Task: estimate the RPBE//rev-vdW-DF2 result for *CF3CHO → *CF3CO + *H over Rh(100).
Answer: energy barrier for the surface reaction from the adsorbed initial state 0.13 eV and energy of the activated complex relative to the reactant in the gas phase -0.28 eV

Q: What does RPBE//rev-vdW-DF2 give for the reaction CH3* → CH2* + H* on Si-terminated NiSi2(111) precovered with 3.5 CH3 per nm² (1.15 nm² surface supercell)?
A: The energy barrier for the surface reaction from the adsorbed initial state is 1.83 eV, the reverse reaction barrier with respect to separately adsorbed products is 0.84 eV and the TS energy shift, covered minus clean surface, gas-referenced is -0.01 eV.

Q: What does r2SCAN+rVV10//rev-vdW-DF2 give for H loss from cyclo[CH2CH2CH2CHCH]* to the surface, giving cyclo[CH2CH2CHCHCH]* + H*, on Ir(100) (remark: the same calculation in rev-vdW-DF2 missed its lab check)?
A: The energy barrier for the surface reaction from the adsorbed initial state is 0.34 eV and the energy of the activated complex relative to the reactant in the gas phase is -1.81 eV.

Q: What does optB88-vdW//rev-vdW-DF2 give for *CCHCHCHCHC → *CCHCHCHCC + *H over Pt(111) (remark: the same calculation in rev-vdW-DF2 missed its lab check)?
A: The energy barrier for the surface reaction from the adsorbed initial state is 1.36 eV.

Task: estimate the RPBE//rev-vdW-DF2 result for the reaction SiHCl3* → SiHCl2* + Cl* on Si-terminated IrSi(011) (axes b < a < c) precovered with 2.5 CH2CHCH2 per nm² (1.57 nm² surface supercell) (remark: the barrier may be too high, as the path starts above the reactants' lowest state; the layer rearranges into a higher form than its reference, and a lower one may exist; the saddle is mainly another motion than the bond's breaking; further bonds break past the saddle; the reactant is unbound in this method, so this means little).
Answer: energy barrier for the surface reaction from the adsorbed initial state 1.26 eV

Task: estimate the RPBE//rev-vdW-DF2 result for bond cleavage in HCHO* yielding CH2* and O* on the (0001) facet of Ru after preadsorption of 1.9 C5H4Et per nm² (1.59 nm² surface supercell).
Answer: energy barrier for the surface reaction from the adsorbed initial state 1.05 eV

Q: What does RPBE//rev-vdW-DF2 give for the reaction SiH2Cl2* → SiH2Cl* + Cl* on Si-terminated NbSi2(10-12) precovered with 13.7 Si per nm² (1.53 nm² cell) (remark: the layer has a lower arrangement that the search missed; the reactant is unbound in this method, so this means little)?
A: The energy barrier for the surface reaction from the adsorbed initial state is 0.83 eV.

Q: What does r2SCAN+rVV10//rev-vdW-DF2 give for the reaction Mo(PhMe)2* → Mo(cyclo[C(CH2)CHCHCHCHCH])(PhMe)* + H* on Mo(110) precovered with 9.1 H per nm² (1.75 nm² surface supercell) (remark: the same calculation in rev-vdW-DF2 missed its lab check on clean surfaces' barriers)?
A: The energy barrier for the surface reaction from the adsorbed initial state is 0.24 eV and the TS energy shift, covered minus clean surface, gas-referenced is 0.17 eV.